DFT results

O vacancy near the interface of HfO2/SiO2 on Si(110), 4.8 Å into the amorphous HfO2 from interface 2, the first interface of SiO2 with HfO2, total charge +1, reaction: H in the O vacancy → the vacancy + H on a nearby anion | r²SCAN (remark: one path at one site in one model; the products have a lower arrangement; only H's modes are counted; not checked against measurements) | zero-point vibrational energy (ZPVE) correction to the forward barrier height, with H -0.037 eV | zero-point correction to the forward migration or reaction barrier for ²H -0.026 eV | zero-point correction to the reverse barrier with hydrogen -0.109 eV | ΔZPE of the reverse barrier with deuterium -0.077 eV | zero-point energy of the products minus that of the reactants, with hydrogen 0.072 eV | ΔE_ZPE (reaction, D) 0.051 eV
a C dangling bond (backed by three Si, a C adatom over a second-layer C) near the interface of nitrided SiO2 on the polar faces of 4H-SiC, 0.5 Å into the amorphous SiO2 from interface 1, the Si face, (0001), of 4H-SiC against nitrided SiO2, total charge +1, reaction: C-H → bare C + H in a nearby bond | r²SCAN (remark: one path at one site in one model; a route with other bond changes is lower; the bonds that change differ from those named; an end point may not be fully relaxed; more than one step, with one saddle converged; the path dips below its end; only H's modes are counted; the same calculation in HSE06 missed its lab check) | zero-point vibrational energy (ZPVE) correction to the forward barrier height, with H -0.155 eV | zero-point correction to the forward migration or reaction barrier for ²H -0.109 eV | zero-point correction to the reverse barrier with hydrogen -0.176 eV | ΔZPE of the reverse barrier with deuterium -0.124 eV | zero-point energy of the products minus that of the reactants, with hydrogen 0.021 eV | ΔE_ZPE (reaction, D) 0.015 eV